We ran r²SCAN on a (001)-oriented slab of Ti-Co-Ga compound TiCoGa$_2$ (about 9 Å thick, orientation given in the ordered crystal's axes, with silicon in place of the outermost gallium) and found that its electronic density of states near the Fermi level (within about 0.2 eV) is 0.686 states/eV per atom.
We ran vdW-DF-C09 on the (101) tetragonal Ta-Mo compound Ta$_8$Mo surface (I4/mmm) (thickness t = 12.3 Å) (remark: doubtful) and found that its electronic density of states near the Fermi level (within about 0.2 eV) is 1.067 states/eV per atom.